DFT results

r2SCAN+U predicts that SrCuPdF₆ (space group C2) has a volume of 15.0 Å³/atom.

r2SCAN gives RaAuO₂ (space group C2/m) a nearest neighbours (Au–O) of 2.02 Å and a nearest neighbours (Ra–O) of 2.78 Å.

r2SCAN+U predicts that Ag2Cu2AsO6 (space group C2/m) has an electrons per atom (filled shells, Ag 4d) of 9.7, a band centre from the Fermi level (filled shells, Ag 4d) of -2.85 eV, an electrons per atom (filled shells, Cu 3d) of 9.2, a band centre from the Fermi level (filled shells, Cu 3d) of -3.82 eV, an electrons per atom (filled shells, As 4s) of 0.7 and a band centre from the Fermi level (filled shells, As 4s) of -10.05 eV.

r2SCAN+rVV10 gives C20H22Cl2CuN2O2 (space group P-1) a hole mass (at 17° from [1−11]) of 3.0 m_e, a hole mass (at 23° from b) of 8.2 m_e and a hole mass (at 17° from [11−1]) of 22 m_e.

r2SCAN predicts that Zr₆NbIr₅ (space group Cmmm) has a plasma frequency of 4.24 eV, a rms Fermi velocity of 5.09 ×10⁵ m/s, a resistivity times mean free path of 14.4 ×10⁻¹⁶ Ω m², a lowest plasma frequency of 3.91 eV, a highest plasma frequency of 4.80 eV and a resistivity times mean free path along best axis of 11.6 ×10⁻¹⁶ Ω m².

r2SCAN predicts that CrCo₂Ni (space group R3̄m) has a volume of 11.1 Å³/atom.

HSE06 gives LaNd3Al4O12 (space group R32) (remark: 4f levels left out) a calculated band gap of 5.64 eV.

r2SCAN+rVV10 gives C9H12BrN3O4S (space group P-1) a distance to the next valence band of 0.05 eV.